First-principles data

In₃N₂P (P1), Nᵢ× center, periodic cell with 24 atoms by DFT (PBEsol) (remark: doubtful: the moment doesn't fit the electron count, so bands are partly filled on this k-mesh) -> theoretical HOMO-LUMO gap 0.000 eV
Li₇AuN₂ (Cmmm), V_Li× center (12-fold site), periodic cell with 40 atoms by HSE12s -> theoretical HOMO-LUMO gap 0.077 eV, net spin magnetic moment per cell 1.001 μ_B, max. atomic spin moment m_s 0.430 μ_B
tetragonal SrHfO₃ (I4/mcm), Ta_Hf center, with 25% tantalum by DFT (PBEsol) -> theoretical HOMO-LUMO gap 0.000 eV
InSb5Te9 (P3m1), neutral In-on-Sb antisite (site 3 of 5), 45-atom cell by rVV10 -> theoretical HOMO-LUMO gap 0.089 eV
Ge₄Si₃C₃ (Cm), V_Si× center (next to 4 Ge), periodic cell with 30 atoms by optB86b-vdW -> theoretical HOMO-LUMO gap 0.000 eV
Ta₃V₃O₁₃ (Cm), N_O center (site 12 of 13), 1/26 substitution by r2SCAN meta-GGA (remark: doubtful: the cells may differ in a second way, such as a distortion that only some of them made, so their differences needn't come from the stated change) -> theoretical HOMO-LUMO gap 0.286 eV
Si₆Ge₅Sn (P-4m2), As_Ge center (site 3 of 3), 1/20 substitution by DFT (PBEsol) -> theoretical HOMO-LUMO gap 0.000 eV
In₃AlP₂As₂ (P3m1), V_As× center (next to 4 In), periodic cell with 32 atoms by sX-LDA -> theoretical HOMO-LUMO gap 0.000 eV
OsGa₂ (Fddd), Ga_Os× center, periodic cell with 36 atoms by rev-vdW-DF2 -> theoretical HOMO-LUMO gap 0.000 eV
KAs₄O₆Br (P6/mmm), V_As× center, periodic cell with 36 atoms by HSE06 hybrid DFT (remark: doubtful: the run may have ended in a false, metastable or unconverged electronic or spin state) -> theoretical HOMO-LUMO gap 0.898 eV, net spin magnetic moment per cell 3 μ_B
SnGe7 (P-4m2), neutral Ge vacancy (site 4 of 4), 32-atom cell by WC -> theoretical HOMO-LUMO gap 0.000 eV
CuMoO₄ (Cmcm), Oᵢ× center, periodic cell with 36 atoms by HSE06 hybrid DFT -> theoretical HOMO-LUMO gap 3.370 eV, net spin magnetic moment per cell 6 μ_B, max. atomic spin moment m_s 0.790 μ_B
In₄GaPAs₄ (Cm), Sb_As center (site 4 of 4), with 25% antimony by PBEsol+D3(BJ) (remark: doubtful: the k-points may have missed a band edge, or a crossing of bands) -> theoretical HOMO-LUMO gap 0.023 eV
delafossite LaCuO₂, Eu_La center, with 6.25% europium by HSE06 hybrid DFT -> theoretical HOMO-LUMO gap 2.501 eV, net spin magnetic moment per cell 6 μ_B, max. atomic spin moment m_s 5.995 μ_B
Rb₂FeSe₂O₆ (R-3m), Oᵢ× center, periodic cell with 44 atoms by HSE06 hybrid DFT (remark: doubtful: the result may owe much to the strain of another method's geometry) -> theoretical HOMO-LUMO gap 0.182 eV
In₇NP₃As₃ (Imm2), Ti_In center (site 7 of 7), 1/14 substitution by r2SCAN meta-GGA (remark: doubtful: the moment doesn't fit the electron count, so bands are partly filled on this k-mesh) -> theoretical HOMO-LUMO gap 0.000 eV
RuAl₂ (Fddd), Na_Al center, with 25% sodium by HSE06 hybrid DFT -> theoretical HOMO-LUMO gap 0.000 eV
In₃GaTe₂Se₂ (R3m) by rVV10 -> theoretical HOMO-LUMO gap 0.126 eV
CrGaF₄ (C2/c), Si_Ga center, 1/6 substitution by HSE06 hybrid DFT -> theoretical HOMO-LUMO gap 1.552 eV, net spin magnetic moment per cell 19 μ_B, max. atomic spin moment m_s 3.308 μ_B
SbSe (P-3m1), S substituting for Se (site 3 of 3), 1 in 24 by DFT-LDA -> theoretical HOMO-LUMO gap 0.000 eV
zinc-blende HgSe, Zr_Hg center, 1/16 substitution by SCAN+rVV10 -> theoretical HOMO-LUMO gap 0.000 eV
Ba₃VO₅ (I4/mcm) by HSE06 hybrid DFT -> theoretical HOMO-LUMO gap 2.361 eV, max. atomic spin moment m_s 0.912 μ_B
Ge6SSe2Te3 (P1), neutral Te vacancy (site 1 of 3), 24-atom cell by WC -> theoretical HOMO-LUMO gap 0.052 eV
Sn2Ge3S2Se3 (Cm), neutral Se vacancy (site 2 of 3), 30-atom cell by TASK -> theoretical HOMO-LUMO gap 0.000 eV
In₅GaAsSb₅ (P3m1), Se_As center, 1/4 substitution by r2SCAN meta-GGA -> theoretical HOMO-LUMO gap 0.000 eV
Zr2PdS4 (I41/amd) by HSE06 hybrid DFT -> theoretical HOMO-LUMO gap 0.151 eV
In₅AsSb₄ (I-4) by DFT-LDA -> theoretical HOMO-LUMO gap 0.000 eV
SnSi₃C₂Ge₂ (C2), V_Ge× center, periodic cell with 32 atoms by optB88-vdW -> theoretical HOMO-LUMO gap 0.111 eV
Ga₃AlAs₂Sb₂ (Cmm2), Ga_Al× center, periodic cell with 32 atoms by DFT (PBEsol) -> theoretical HOMO-LUMO gap 0.024 eV
Mg₄STe₃ (Pmn2₁), As_S center, 1/4 substitution by M11 -> theoretical HOMO-LUMO gap 5.171 eV, net spin magnetic moment per cell 1 μ_B, max. atomic spin moment m_s 0.331 μ_B
rock-salt SnTe (Fm-3m), Pt substituting for Sn, 1 in 16 by PBEsol+U -> theoretical HOMO-LUMO gap 0.000 eV
Cs2PtCl2Br2 (Pmm2), neutral Pt-on-Br antisite, 28-atom cell by DFT (PBEsol) -> theoretical HOMO-LUMO gap 0.021 eV